First-principles data

Q: What does r²SCAN+D3(BJ)-ATM give for Y3Sc3Al2N8 (space group R3m, #160) (uniaxially strained by +1.5% along [1-100])?
A: The computed smallest direct gap is 1.200 eV.

Task: estimate the r²SCAN result for Cd5Se4Te (space group R3m, #160) ((11-20) biaxial strain, ε∥ = +1%, ε⊥ = 0).
Answer: energy relative to the unstrained cell 1.595 meV/atom and mean in-plane stress, positive in tension 1.068 GPa

Q: What does PBEsol+DMFT give for Ta2Co (space group I4/mcm) (+3% uniaxial strain along [110])?
A: The largest lasting moment of a d shell in the paramagnet is 0.085 μB, the largest instantaneous moment of a d shell is 1.439 μB and the mass enhancement of the quasiparticles is 1.083.

Task: estimate the HSE06 result for Na2SrBe2F8 (space group R-3m, #166) ([11-20]–[1-100] shear strain: +2.4%).
Answer: mean distance to the nearest neighbour 1.751 Å, shortest distance from Na to its first shell of neighbours 2.368 Å and longest distance from Na to its first shell of neighbours 3.068 Å